NdBO3 (space group Pnma) (at 300 K) was studied in r²SCAN, where its heat-carrier mean free path (median) equals 19 nm, its median speed of heat-carrying phonons equals 3.0 km/s and its median phonon lifetime (heat-carrying modes) equals 5.4 ps.

cotunnite HfO2 (space group Pnma) (at 300 K) was studied in r²SCAN, where its heat-carrier mean free path (median) equals 11 nm, its median speed of heat-carrying phonons equals 2.6 km/s and its median phonon lifetime (heat-carrying modes) equals 4.7 ps.

Within r²SCAN, Be2CdSe3 (space group Fdd2) (evaluated at temperature T = 300 K) is found to have a heat-carrier mean free path (median) of 210 nm, a median speed of heat-carrying phonons of 2.3 km/s and a median phonon lifetime (heat-carrying modes) of 71 ps.

Li2O (space group P4_2/mnm) (evaluated at temperature T = 600 K) was studied in r²SCAN, where its heat-carrier mean free path (median) equals 4.5 nm, its median speed of heat-carrying phonons equals 5.3 km/s and its median phonon lifetime (heat-carrying modes) equals 0.81 ps.

U3LiO8 (space group Amm2) (evaluated at temperature T = 300 K) was studied in r2SCAN+U, where its heat-carrier mean free path (median) equals 33 nm, its median speed of heat-carrying phonons equals 2.8 km/s and its median phonon lifetime (heat-carrying modes) equals 7.9 ps.

Sr2PtSbO6 (space group C2/m) (at 300 K) was studied in r²SCAN, where its heat-carrier mean free path (median) equals 35 nm, its median speed of heat-carrying phonons equals 2.9 km/s and its median phonon lifetime (heat-carrying modes) equals 11 ps.

Within r²SCAN, TaAgS3 (space group Cmcm) (evaluated at temperature T = 300 K) is found to have a heat-carrier mean free path (median) of 14 nm, a median speed of heat-carrying phonons of 2.2 km/s and a median phonon lifetime (heat-carrying modes) of 6.1 ps.

Tb2CuS2O14Te2 (space group P-1) (evaluated at temperature T = 600 K) was studied in r²SCAN, where its heat-carrier mean free path (median) equals 8.7 nm, its median speed of heat-carrying phonons equals 2.4 km/s and its median phonon lifetime (heat-carrying modes) equals 3.5 ps.

Within r²SCAN, ZrHfC2 (space group P4/mmm) (evaluated at temperature T = 600 K) is found to have a heat-carrier mean free path (median) of 29 nm, a median speed of heat-carrying phonons of 3.2 km/s and a median phonon lifetime (heat-carrying modes) of 11 ps.

Within r²SCAN, CuPN2 (space group I-42d) (at 300 K) is found to have a heat-carrier mean free path (median) of 320 nm, a median speed of heat-carrying phonons of 4.2 km/s and a median phonon lifetime (heat-carrying modes) of 68 ps.

Within r2SCAN+rVV10, Ba3Se2S (space group C2/c) (evaluated at temperature T = 600 K) is found to have a heat-carrier mean free path (median) of 21 nm, a median speed of heat-carrying phonons of 1.9 km/s and a median phonon lifetime (heat-carrying modes) of 9.9 ps.

BeP2 (space group P2_1/c) (evaluated at temperature T = 300 K) was studied in r²SCAN, where its heat-carrier mean free path (median) equals 470 nm, its median speed of heat-carrying phonons equals 4.6 km/s and its median phonon lifetime (heat-carrying modes) equals 93 ps.

AlScZn3O6 (space group R3m) (evaluated at temperature T = 300 K) was studied in r²SCAN, where its heat-carrier mean free path (median) equals 69 nm, its median speed of heat-carrying phonons equals 3.2 km/s and its median phonon lifetime (heat-carrying modes) equals 26 ps.

Within r2SCAN+U, FeVP2O8F2 (space group P-1) (evaluated at temperature T = 600 K) is found to have a heat-carrier mean free path (median) of 7.5 nm, a median speed of heat-carrying phonons of 3.4 km/s and a median phonon lifetime (heat-carrying modes) of 2.2 ps.

BaSr3S4 (space group P4/mmm) (at 600 K) was studied in r2SCAN+rVV10, where its heat-carrier mean free path (median) equals 22 nm, its median speed of heat-carrying phonons equals 2.4 km/s and its median phonon lifetime (heat-carrying modes) equals 9.4 ps.